Calculated properties

Compound, Symmetry, Case, Method, Remark, Result
AlN(10-10) surface with every topmost Al capped by one NH2 and every topmost N by one H, -, "N atom (in C3H10AlN2O; bonded to H, N and Al; accepting an H bond from N) of the adsorbed product of the step N-AlMe(OiPr)* + N2H4 → N-Al(OiPr)(NHNH2)* + CH4 (earlier: AlMe2(OiPr) monomer binds at N-H and loses Me as CH4), coverage 1.08 per nm²", r2SCAN ΔSCF on r2SCAN+rVV10 geometries, not checked against measurements; the product may have lower forms, core-level N 1s binding-energy shift (relative to N bonded to 2 H and N in gaseous N2H4) -3.20 eV; initial-state part of the N 1s shift (relative to N bonded to 2 H and N in gaseous N2H4) -0.98 eV; final-state (screening) part of the N 1s shift (relative to N bonded to 2 H and N in gaseous N2H4) -2.22 eV
non-crystalline In–Ga–Zn oxide with [In]:[Ga]:[Zn] = 1:2:1, -, "O atom (bonded to 1 In and 2 Ga; 2.57 Å from the defect) at interstitial H (charge -1; as H on metal; nearest metals Zn at 1.6 Å, Ga at 1.9 Å, Ga at 3.0 Å, Ga at 3.1 Å and Ga at 3.2 Å)", DFT-r2SCAN, "not checked against measurements; a learned potential made the glass; usually not the lowest form at this charge; without the cell's charged background, about 0.2 eV higher per unit of positive charge; with the core hole its sign may differ", initial-state O 1s binding-energy shift (relative to its element's mean in the defect-free film) -0.04 eV; initial-state O 1s binding-energy shift (relative to the same atom without the defect) -0.25 eV
BN, "F-43m, #216", "Zn-for-B substitution, charge 0, spin 1/2, about C3v symmetry, nucleus: N with 4 B at 1.55 to 1.57 Å, 5.36 Å from the atom with the most spin, mean of 3 alike", PBEsol on HSE06 geometries, -, isotropic ¹⁴N hyperfine coupling a 1.03 MHz; axial ¹⁴N hyperfine coupling b (A∥ = a + 2b) 0.93 MHz; quadrupole coupling eQVzz/h of ¹⁴N -0.27 MHz; net spin on the atom (in its Voronoi cell) 0.014 electrons
B diffusion along the Σ5 (310)[001] symmetric tilt grain boundary in fcc Ir, -, -, RPBE, the same calculation in r2SCAN missed its lab check, segregation energy from its most stable site in bulk Ir (negative if bound) -1.60 eV
gas-phase ligand exchange between WHCl5 and BH3 to form WH2Cl4 and BH2Cl, -, -, ωB97M-V//ωB97X-D3(BJ) (ωB97X-V for some structures), -, Eckart tunneling factor at the highest transition state (100 °C) 1; Eckart tunneling factor at the highest transition state (200 °C) 1; Eckart tunneling factor at the highest transition state (300 °C) 1; Eckart tunneling factor at the highest transition state (400 °C) 1
4H-SiC, -, "Ti-for-Si substitution complexed with antisite Si on the C sublattice, 4H polytype, charge +3, spin 1/2, on the quasi-cubic site of C and the quasi-cubic site of Si, about Cs symmetry, nucleus: C with 4 Si at 1.87 to 1.90 Å, 3.74 Å from the atom with the most spin, mean of 2 alike", PBEsol on HSE06 geometries, the ground state is unsure, isotropic ¹³C hyperfine coupling a 4.04 MHz; axial ¹³C hyperfine coupling b (A∥ = a + 2b) 1.74 MHz; net spin on the atom (in its Voronoi cell) 0.014 electrons
WBr5 on the Si-terminated tetragonal WSi2(112) surface at an initial I coverage of 5.6 atoms/nm², -, 1.24 nm² cell, r2SCAN+rVV10//rev-vdW-DF2, the same calculation in rev-vdW-DF2 missed its lab check on clean surfaces; the surface itself rearranges; the layer has a lower arrangement that the search missed; may include a further rebuilding of the surface; it binds differently on the clean surface, change in adsorption energy from the clean surface (positive if weaker) 3.12 eV
second transition state for Si–O bond cleavage by aqueous F⁻ in the SiO2 cluster model SiF3-OSi(OH)3, -, "6 further explicit waters, etchant at 1 mol/L, associative path; at this point: Si-O forms", B3LYP-D4/C-PCM, -, Si-O distance (bond to the leaving group) 1.661 Å; magnitude of the imaginary frequency 94 cm-1; Si-O distance (forming bond) 2.930 Å; angle between the forming bond and the bond to the leaving group 75 degrees